With HSE06, we obtain for a Cd–P defect pair (Cd(Ga)–P(N)) in hexagonal GaN (remark: Cd_Ga–P_N(+4) can rearrange into a lower defect; Cd_Ga–P_N(+4) may not be converged; Cd_Ga–P_N can rearrange into a lower defect) a defect magnetic moment μ in the q = +4 state of 1 Bohr magnetons.
Calculations on a Cl–Ti defect pair (Cl(O)–Ti(Ga)) in β-Ga2O3 (#12) with HSE06 yield a defect magnetic moment μ in the q = +2 state of 0 Bohr magnetons and a defect magnetic moment μ in the q = +1 state of 1 Bohr magnetons.
With HSE06, we obtain for a B vacancy defect in c-BN (remark: another spin is within 0.1 eV) a defect magnetic moment μ in the q = +1 state of 0 Bohr magnetons.
With HSE06, we obtain for a Ba–Ta defect pair (Ba(Hf)–Ta(Hf)) in monoclinic HfO2 (remark: another spin is within 0.1 eV) a defect magnetic moment μ in the q = -3 state of 2 Bohr magnetons.
Calculations on a N–N defect pair (N(O)–N(O)) in InGaZnO4 (#10) (alloy in an ordered configuration) with HSE06 (remark: N_O–N_O(+4) can rearrange into a lower defect; N_O–N_O(+4) may not be converged) yield a defect magnetic moment μ in the q = +4 state of 0 Bohr magnetons.
Calculations on Te at the As position in B3 AlAs with HSE06 yield a defect magnetic moment μ in the q = +1 state of 0 Bohr magnetons.
With HSE06, we obtain for a La–O defect pair (La(Ca)–O(F)) in CaF2 (#225) (remark: the host may rearrange around La_Ca–O_F(-2)) a defect magnetic moment μ in the q = -2 state of 0 Bohr magnetons.
Calculations on a Ti–vacancy defect pair (Ti(Si)–v(C)) in 4H-SiC with HSE06 (remark: another spin is within 0.1 eV) yield a defect magnetic moment μ in the q = 0 state of 0 Bohr magnetons.
With HSE06, we obtain for an Al–F defect pair (Al(Ge)–F(O)) in tetragonal GeO2 a defect magnetic moment μ in the q = 0 state of 0 Bohr magnetons.
Calculations on a H interstitial defect in cubic Y2O3 with HSE06 yield a defect magnetic moment μ in the q = +1 state of 0 Bohr magnetons and a defect magnetic moment μ in the q = -1 state of 0 Bohr magnetons.
With HSE06, we obtain for Ga on Sn's site next to a vacancy of Sn in α-SnO (P4/nmm) a defect magnetic moment μ in the q = -1 state of 0 Bohr magnetons.
Calculations on a N–N defect pair (N(O)–N(O)) in zircon-type HfSiO4 with HSE06 (remark: the host may rearrange around N_O–N_O(+3)) yield a defect magnetic moment μ in the q = +3 state of 1 Bohr magnetons.
Calculations on Ga vacancy in CuAu-I ordered InGaAs2 (P-4m2) (an ordered alloy) with HSE06 (remark: v_Ga can rearrange into a lower defect; another spin is within 0.1 eV) yield a defect magnetic moment μ in the q = -1 state of 0 Bohr magnetons.
Calculations on a Ge–Zr defect pair (Ge(Al)–Zr(Al)) in α-Al2O3 with HSE06 yield a defect magnetic moment μ in the q = +2 state of 0 Bohr magnetons, a defect magnetic moment μ in the q = 0 state of 0 Bohr magnetons, a defect magnetic moment μ in the q = -1 state of 1 Bohr magnetons and a defect magnetic moment μ in the q = -2 state of 0 Bohr magnetons.
With HSE06, we obtain for In on Ga's site in zinc-blende GaAs (F-43m) a defect magnetic moment μ in the q = 0 state of 0 Bohr magnetons.
Calculations on a vacancy of In next to a vacancy of O in bixbyite In2O3 (Ia-3) with HSE06 yield a defect magnetic moment μ in the q = -1 state of 0 Bohr magnetons.
With HSE06, we obtain for Zr on Si's site in alpha-quartz SiO2 (P3221) a defect magnetic moment μ in the q = 0 state of 0 Bohr magnetons and a defect magnetic moment μ in the q = -1 state of 1 Bohr magnetons.
Calculations on a Ga–vacancy defect pair (Ga(Zr)–v(O)) in monoclinic ZrO2 with HSE06 yield a defect magnetic moment μ in the q = +2 state of 1 Bohr magnetons, a defect magnetic moment μ in the q = +1 state of 0 Bohr magnetons, a defect magnetic moment μ in the q = -1 state of 0 Bohr magnetons, a defect magnetic moment μ in the q = -2 state of 1 Bohr magnetons and a defect magnetic moment μ in the q = -3 state of 0 Bohr magnetons.
Calculations on a Ga–W defect pair (Ga(Hf)–W(Hf)) in HfZrO4 (#7) (alloy in an ordered configuration) with HSE06 (remark: some electrons of Ga_Hf–W_Hf(-7) may be the host's own; Ga_Hf–W_Hf(-7) may not be converged; the host may rearrange around Ga_Hf–W_Hf(-7); a level of Ga_Hf–W_Hf may be missing) yield a defect magnetic moment μ in the q = -7 state of 0 Bohr magnetons.
Calculations on a Ga–N defect pair (Ga(Mg)–N(O)) in B1 MgO with HSE06 yield a defect magnetic moment μ in the q = +2 state of 2 Bohr magnetons, a defect magnetic moment μ in the q = +1 state of 1 Bohr magnetons, a defect magnetic moment μ in the q = 0 state of 0 Bohr magnetons and a defect magnetic moment μ in the q = -2 state of 0 Bohr magnetons.
With HSE06, we obtain for a Ga–Si defect pair (Ga(Sb)–Si(Sb)) in zinc blende GaSb (#216) a defect magnetic moment μ in the q = -1 state of 0 Bohr magnetons, a defect magnetic moment μ in the q = -2 state of 1 Bohr magnetons and a defect magnetic moment μ in the q = -3 state of 0 Bohr magnetons.
With HSE06, we obtain for a P–vacancy defect pair (P(Te)–v(Te)) in ZnTe (#216) (remark: the host may rearrange around P_Te–v_Te(-1); P_Te–v_Te can rearrange into a lower defect) a defect magnetic moment μ in the q = -1 state of 0 Bohr magnetons.
With HSE06, we obtain for Sn on Ge's site next to a vacancy of Ge in zinc-blende SiGe (F-43m) (an ordered alloy) (remark: Sn_Ge–v_Ge(-2) can rearrange into a lower defect) a defect magnetic moment μ in the q = -2 state of 2 Bohr magnetons.
Calculations on Al at the Ti position in rutile TiO2 with HSE06 (remark: sensitive to the host's soft mode) yield a defect magnetic moment μ in the q = +1 state of 2 Bohr magnetons, a defect magnetic moment μ in the q = 0 state of 1 Bohr magnetons and a defect magnetic moment μ in the q = -1 state of 0 Bohr magnetons.